Calculated properties

We ran DFT-r2SCAN on Ba7CuAl17Se32 [P1, No. 1] and found that its shear modulus is 19 GPa and its E is 47 GPa. We ran DFT-r2SCAN on Y4Cu33 [P-3m1, No. 164] and found that its shear modulus is 46 GPa and its E is 125 GPa. When ThRh2In [P63/mmc, No. 194] is calculated with DFT-r2SCAN, the shear modulus is 31 GPa and the E is 86 GPa. We ran DFT-PBEsol on Ba2Bi [I4/mmm, No. 139] and found that its shear modulus is 14 GPa and its E is 36 GPa. When Pd2AlBi [P4/nmm, No. 129] is calculated with DFT-r2SCAN, the shear modulus is 33 GPa and the E is 88 GPa. When KZr3Te2 [P4/mmm, No. 123] is calculated with DFT-r2SCAN, the shear modulus is 32.3 GPa and the E is 81.2 GPa. We ran DFT-r2SCAN on ThNi2P2 [Pnma, No. 62] and found that its shear modulus is 59 GPa and its E is 156 GPa. We ran r2SCAN+rVV10 on WTe2 [C2/m, No. 12] and found that its shear modulus is 23 GPa and its E is 58 GPa. As measured, WTe2 (Pmn21) has a Young's modulus of 149.1 GPa (monolayer). When BaY2S4 [Pnma, No. 62] is calculated with r2SCAN+rVV10, the shear modulus is 35 GPa and the E is 90 GPa. We ran DFT-r2SCAN on ordered NiGe0.875Si0.125 [Pm, No. 6] and found that its shear modulus is 74 GPa and its E is 191 GPa. When BiGaHf2Ti4O16 [P-1, No. 2] is calculated with r2SCAN+rVV10, the shear modulus is 82 GPa and the E is 214 GPa. When CuPt2O6 [Pnnm, No. 58] is calculated with DFT-r2SCAN, the shear modulus is 94 GPa and the E is 245 GPa. When Al [P4132, No. 213] is calculated with DFT-r2SCAN, the shear modulus is 21 GPa and the E is 57 GPa. Experiment gives Al (A1 (fcc), Fm-3m) a shear modulus of 27.2 GPa (polycrystal). Experiment gives Al (fcc, Fm-3m) a Young's modulus of 68.9 GPa (298 K). We ran DFT-r2SCAN on PtTl [P63/mmc, No. 194] and found that its shear modulus is 31 GPa and its E is 84 GPa. When Zr3Re2OsSi2B [Amm2, No. 38] is calculated with DFT-r2SCAN, the shear modulus is 143 GPa and the E is 355 GPa. When Ca6ZrO8 [Fm-3m, No. 225] is calculated with DFT-r2SCAN, the shear modulus is 73 GPa and the E is 179 GPa. When Co7Pt24Si [Pm-3m, No. 221] is calculated with DFT-r2SCAN, the shear modulus is 90 GPa and the E is 240 GPa. We ran r2SCAN+rVV10 on CdBe4Te5 [Cmc21, No. 36] and found that its shear modulus is 33 GPa and its E is 83 GPa. We ran r2SCAN+rVV10 on NaThMg2P2N [P4/nmm, No. 129] and found that its shear modulus is 36 GPa and its E is 90 GPa. When ZrTeO5 [P21/c, No. 14] is calculated with DFT-r2SCAN, the shear modulus is 66 GPa and the E is 167 GPa. We ran r2SCAN+rVV10 on NiTiF8 [P21212] (no spin) and found that its shear modulus is 22.7 GPa and its E is 56.7 GPa. When K2Zn2HfSeS4 [C2/c, No. 15] is calculated with DFT-r2SCAN, the shear modulus is 17 GPa and the E is 43 GPa. When RuRh3 [Pm-3m] is calculated with DFT-r2SCAN, the shear modulus is 179 GPa and the E is 448 GPa. When Ra2OsO6 [Fm-3m, No. 225] is calculated with DFT-r2SCAN, the shear modulus is 24 GPa and the E is 64 GPa.